Os4Sr2GeP3 in Amm2, orthorhombic
functional: vdW-DF-C09
DOS near EF (about ±0.2 eV): 0.389 states/eV per atom

AlAu7 in I4/mmm, tetragonal
functional: LDA
DOS near EF (about ±0.2 eV): 0.289 states/eV per atom

Pb3CdSe4 in P4/mmm, -1.5% uniaxial strain along [110]
functional: MS-B86bl
DOS near EF (about ±0.2 eV): 0.018 states/eV per atom

LaZn2 in Fd-3m, cubic, at the lattice parameters of Zn2Gd
functional: SCAN
remark: doubtful: the average over energy may be far from the value at the Fermi level itself, and can even change the other way
DOS near EF (about ±0.2 eV): 0.373 states/eV per atom